Calculated properties

Si0.5Ge0.5(100)-(2×1), with one H on each dimer atom, etch step (*Ge)2(*SiH)Ge• + CF4(g) → (*Ge)2(*SiH)GeF + CF3(g) (the dangling bond taking F from CF4), 1.22 nm² cell; r²SCAN+rVV10 (remark: this method missed its lab check on barriers; one random arrangement of the alloy; semilocal DFT tends to lower or remove radicals' barriers); activation barrier (from the adsorbed state) 1.53 eV; transition-state energy (relative to the separated reactants) 1.34 eV; reverse barrier (from the adsorbed products) 0.92 eV; overall barrier (largest rise from any state to a later one, desorption included) 1.53 eV
Si(111), with one H on each top Si atom, etch step (*Si)2SiI2 + I(g) → (*Si)SiI3 + *Si• (I• breaking the Si-Si back bond; once the site has reacted with 1 HI), 1.15 nm² cell; HSE06-D3(BJ)//r²SCAN+rVV10 (remark: this method missed its lab check on barriers; a barrierless path may exist; a lower path may exist; its electronic state is in doubt; semilocal DFT tends to lower or remove radicals' barriers; the path was followed in a higher electronic state); activation barrier (from the adsorbed state) 0.91 eV; reverse barrier 0.66 eV
bare siloxane-reconstructed α-quartz SiO2(0001), etch step (*O)3SiF + HF(g) + H2O(g) → (*O)2SiF2 + *OH + H2O(g) (HF breaking the Si-O back bond, with H2O as the proton's relay; once the site has reacted with 1 HF), 1.44 nm² surface cell; rev-vdW-DF2//r²SCAN+rVV10 (remark: r2SCAN+rVV10 missed its lab check on barriers); activation barrier (from the adsorbed state) 0.60 eV; transition-state energy (relative to the separated reactants) -0.22 eV; reverse barrier (from the adsorbed products) 0.08 eV
non-crystalline Si3N4 with areal densities of 4.3 fluorine atoms/nm² and 4.3 NH groups/nm², etch step (*N)SiF3 + CH3F(g) → *N(CH3) + SiF4(g) (CH3F breaking the last Si-N back bond; once the site has reacted with 2 HF), at the silicon atom originally bound to fluorine at 1.57, 1.58 and 1.58 Å and to nitrogen at 1.67 Å, with the 1.67 Å bond being cleaved, 1.16 nm² slab model; RPBE//r²SCAN+rVV10 (remark: r2SCAN+rVV10 missed its lab check on barriers; its edge-sharing tetrahedra may be unusually reactive; one patch of a glass that a learned potential made; one site of one small amorphous model; the surface is metastable, as it has a lower form); activation barrier (from the adsorbed state) 2.96 eV; transition-state energy (relative to the separated reactants) 2.97 eV; reverse barrier (from the adsorbed products) 3.68 eV